DFT results

Calculations on Pb substituting for W in free-standing monolayer 2H-WS2 with r2SCAN+rVV10 (remark: the same atoms are lower as another defect; a lower bound, as the guest's own compounds aren't counted; not checked against measurements) yield a neutral defect formation energy (W-rich, Pb from fcc Pb) of 6.85 eV and a neutral defect formation energy (S-rich, Pb from fcc Pb) of 4.30 eV. Calculations on substitutional Sb on the Ge site in a freestanding puckered GeSe monolayer with HSE06 (remark: a lower bound, as the guest's own compounds aren't counted; not checked against measurements) yield a zero-charge defect formation energy, germanium-rich growth conditions, solid Sb as reference phase of 0.98 eV and a zero-charge defect formation energy, selenium-rich growth conditions, solid Sb as reference phase of 0.62 eV. With r2SCAN+rVV10, we obtain for Pd on Mo's site in free-standing monolayer 2H-MoS2 (remark: a lower bound, as the guest's own compounds aren't counted; not checked against measurements) a neutral defect formation energy (Mo-rich, Pd from fcc Pd) of 5.18 eV and a neutral defect formation energy (S-rich, Pd from fcc Pd) of 2.41 eV. Calculations on Se-site F in free-standing 1T-SnSe2 single layer with HSE06 (remark: depends on the cell's size; not checked against measurements) yield a formation energy of the neutral defect relative to gas-phase F2 and solid Se of -2.17 eV. With rev-vdW-DF2, we obtain for Ti adatom on a freestanding 1T-phase PtSe2 monolayer (remark: the same atoms are lower as another defect; not checked against measurements) a neutral defect formation energy (hcp titanium reference) of -0.04 eV. With r2SCAN+rVV10, we obtain for S-site Cl in free-standing 1T-SnS2 single layer (remark: depends on the cell's size; a lower bound, as the guest's own compounds aren't counted; not checked against measurements) an E^f(q = 0) at the Sn-rich limit, Cl chemical potential set by gaseous Cl2 of -1.00 eV and an E^f(q = 0) at the S-rich limit, Cl chemical potential set by gaseous Cl2 of -0.31 eV. Calculations on Se on W's site in free-standing monolayer WSe2 (2H) under 4% biaxial tension with HSE06 (remark: not checked against measurements) yield a formation energy when neutral (from solid Se and bcc W) of 4.09 eV, an energy of formation when neutral, tungsten-rich environment of 4.99 eV and an energy of formation when neutral, selenium-rich environment of 2.29 eV. Calculations on Cl adatom on free-standing monolayer GaSe with rev-vdW-DF2 (remark: not checked against measurements) yield a neutral-state formation energy with gaseous Cl2 as the reference phase of 0.14 eV. With r2SCAN+rVV10, we obtain for Mo on Se's site beside a vacancy of Se across the layer in free-standing monolayer 2H-MoSe2 (remark: not checked against measurements) a formation energy when neutral (from bcc Mo and solid Se) of 7.51 eV, an energy of formation when neutral, molybdenum-rich environment of 5.46 eV and an energy of formation when neutral, selenium-rich environment of 9.55 eV. With r2SCAN+rVV10, we obtain for Zn substituting for Mo in free-standing monolayer 2H-MoTe2 (remark: a lower bound, as the guest's own compounds aren't counted; not checked against measurements) an E_form (neutral, Mo-rich, hcp Zn reservoir) of 3.18 eV and an E_form (neutral, Te-rich, hcp Zn reservoir) of 2.52 eV. With HSE06, we obtain for N on P's site in free-standing monolayer phosphorene (remark: not checked against measurements) a formation energy when neutral (from N2 gas and black P) of 0.85 eV and a formation energy when neutral (with P from the monolayer itself and the rest from the elements) of 0.86 eV. Calculations on Bi substituting for Ga in free-standing monolayer GaS with HSE06 (remark: not checked against measurements) yield an E_f (q = 0) vs. solid Bi and solid Ga of 2.71 eV.